DFT results

HSE06 ΔSCF on r²SCAN+rVV10 geometries gives a surface In atom (bonded to 5 O, and to F of the adsorbate; 1.2 Å below the adsorbate-free surface's top heavy atom; one of 4 alike) beside reacted ClF3 (split into ClF2 (on In and O) and F (on In)) on In$_{2}$O$_{3}$(111) (bixbyite, clean surface) (adsorbed at an areal density of 0.56/nm²) (remark: its lab check passed, but had no case like this; its calibration, in a metal, may not carry over; other products may be lower) a BE(In 3d5/2) relative to E$_{vac}$ of the surface prior to adsorption (single-line experimental calibration) of 449.49 eV. PBEsol ΔSCF on r²SCAN+rVV10 geometries gives a surface In atom (bonded to H and 3 P; 0.1 Å below the adsorbate-free surface's top heavy atom) beside the adsorbed product of the step H2 → H* + H* (H2 dissociates at a bond to H) on bare, unpassivated (110) InP (adsorbed at an areal density of 0.68/nm²) (remark: its lab check passed, but had no case like this; its calibration, in a metal, may not carry over; the product may have lower forms) a BE(In 3d5/2) relative to E$_{vac}$ of the surface prior to adsorption (single-line experimental calibration) of 448.97 eV.